Simulation summary

Hf3CuO (Cmcm), (130) surface | r2SCAN meta-GGA | vacuum work function: 3.83 eV
(1 0 1) Sn5Se7 surface (C2/m) | DFT (PBEsol) | vacuum work function: 5.00 eV
(3 1 0) PrRh2Zn4 surface (P42/mnm) | r2SCAN meta-GGA | vacuum work function: 3.75 eV
(30-31) SrPd2Ag3 surface (P6/mmm) | r2SCAN meta-GGA | vacuum work function: 3.72 eV
(1 3 1) LaNi2Si surface (Cmcm), NSP calculation | r2SCAN meta-GGA | vacuum work function: 3.54 eV
(10-10) Ti2W surface (P-3m1) | r2SCAN meta-GGA | vacuum work function: 3.40 eV
(3 1 0) Sm2Ir3Ga9 surface (Cmcm) | r2SCAN meta-GGA | vacuum work function: 3.61 eV
(3 1 0) Mn3InN surface (Pm-3m) | DFT (PBEsol) | vacuum work function: 4.25 eV
(1 1 0) Ti2Pd2Pt surface (Cmcm) | r2SCAN+rVV10 | vacuum work function: 3.96 eV
(2 0 1) Y2Zr2N3 surface (C2/m) | DFT (PBEsol) | vacuum work function: 3.13 eV
(2 0 1) Ho2MgGe2 surface (P4/mbm) | r2SCAN meta-GGA | vacuum work function: 3.76 eV
(2 0 -3) Dy3U2Ru4 surface (C2/m) | r2SCAN meta-GGA | vacuum work function: 3.30 eV
(2 1 1) Zr2Be2In surface (P4/mbm) | r2SCAN meta-GGA | vacuum work function: 4.11 eV
(1 1 -2) BaAu2Bi2 surface (P21/m) | r2SCAN+rVV10 | vacuum work function: 3.79 eV
(0 0 1) CeNi2Si2 surface (I4/mmm) | r2SCAN meta-GGA | vacuum work function: 2.33 eV
Ba4InI3 (P2/c), (10-1) surface | r2SCAN+rVV10 | vacuum work function: 2.24 eV
(1 3 0) Sc2ZrO surface (Cmmm) | r2SCAN+rVV10 | vacuum work function: 3.99 eV
(20-21) CaPd2Al3 surface (P6/mmm) | r2SCAN meta-GGA | vacuum work function: 3.85 eV
(0001) Ta2VC2 surface (R-3m) | r2SCAN meta-GGA | vacuum work function: 4.85 eV
(1 1 0) TbZn2Ga2 surface (I4/mmm) | r2SCAN meta-GGA | vacuum work function: 4.22 eV
(1 1 0) β-Y5Mg24 surface | r2SCAN meta-GGA | vacuum work function: 3.45 eV
(1 0 0) Ba4Pt surface (P2/m) | r2SCAN+rVV10 | vacuum work function: 2.48 eV
NbNi2 (Fd-3m), (211) surface | r2SCAN meta-GGA | vacuum work function: 4.44 eV
(0001) corundum-type Ti2O3 surface (R-3c) | r2SCAN meta-GGA | vacuum work function: 3.38 eV [experiment: Ti2O3 (R-3c): work function 3.9 eV (single crystal, (10-12) face, UHV cleaved)]
(1 1 2) tetragonal Pt2Si surface | r2SCAN+rVV10 | vacuum work function: 5.31 eV [experiment: Pt2Si (I4/mmm): work function 5.6 eV (approximate mid-value of reported values)]
LiNiSb2 (P-3m1), (0001) surface, no spin | r2SCAN meta-GGA | vacuum work function: 2.59 eV
Co (Fm-3m), (111) surface | r2SCAN meta-GGA | vacuum work function: 5.10 eV [experiment: Co (fcc, Fm-3m): work function 5 eV]
(1 1 3) Zr3NiGe3 surface (C2/m), NSP calculation | r2SCAN meta-GGA | vacuum work function: 4.34 eV
Hf4RhCu (P4/mmm), (001) surface | r2SCAN+rVV10 | vacuum work function: 4.49 eV
(1 0 0) CdBi2 surface (Pnnm) | r2SCAN+rVV10 | vacuum work function: 4.15 eV
(2 1 1) Zr3P surface (P42/n) | DFT (PBEsol) | vacuum work function: 3.85 eV
(10-10) PdBi surface (P63/mmc) | r2SCAN+rVV10 | vacuum work function: 4.29 eV